Simulation summary

[LDA on r2SCAN+rVV10 geometries] freestanding HfO2 membrane with (101) faces and 10 cation layers, derived from the polar oIII polymorph (Pca2_1), polar axis [001], no adsorbates (remark: not checked against measurements; includes the effect of the field from its faces' net charge; it may have no barrier to the lower form; only metastable): surface excess energy per unit area relative to the parent crystal, averaged over both sides = 2.324 J/m², relative energy ΔE referenced to monoclinic P21/c bulk = 576.4 meV per cation
[PBEsol on r2SCAN+rVV10 geometries] a free-standing (111) film of 3 cation layers cut from non-polar orthorhombic (Pbcn) ZrO2, indexed on a 5.0 × 5.6 × 5.2 Å cell, bare (remark: not checked against measurements; the Pbcn crystal isn't quite a minimum; the film left that phase as it relaxed, and what it became depends on the search): surface excess energy per unit area relative to the parent crystal, averaged over both sides = 1.045 J/m², relative energy ΔE referenced to monoclinic P21/c bulk = 683.3 meV per cation, absolute electrostatic potential energy difference between the vacuum regions on either side of the slab = 0.00 eV